DFT results

Within HISS, a stack of La-doped HfO2/SiO2 on Si(001) (interface 2, the first interface of SiO2 with HfO2) (remark: one small model of the interface; the same calculation in HSE06 missed its lab check) is found to have a valence band offset (VBM of amorphous SiO2 less that of amorphous HfO2) of -1.50 eV and a conduction band offset (CBM of amorphous HfO2 less that of amorphous SiO2) of -0.68 eV.